reaction Ru(EtCp)2* + H* → Ru(EtCp)* + EtCpH* on Ru(10-11), EtCpH: 1-ethylcyclopentadiene by RPBE//rev-vdW-DF2 (remark: the path may rise further; only an estimate, as no saddle converged) => activation barrier with respect to the separately adsorbed reactants 1.90 eV
c-[CH₂CHCHCHCHCHCHCH]* + O* → c-[CCHCH₂CHCHCHCHCH]* + OH* on Rh(100) by r2SCAN+rVV10//rev-vdW-DF2 (remark: the same calculation in rev-vdW-DF2 missed its lab check) => activation barrier with respect to the separately adsorbed reactants 1.11 eV
reaction Ir(EtCp)(chd)* + O* → Ir(cyclo[CH2CHCHCHCHCH])(EtCp)* + OH* on Ir(211) precovered with 7.7 O per nm², 1.82 nm² cell, chd: 1,3-cyclohexadiene by r2SCAN+rVV10//rev-vdW-DF2 (remark: the same calculation in rev-vdW-DF2 missed its lab check on clean surfaces' barriers; an adsorbate's ring lies on the surface, and has nearly left its metal) => activation barrier with respect to the separately adsorbed reactants 1.73 eV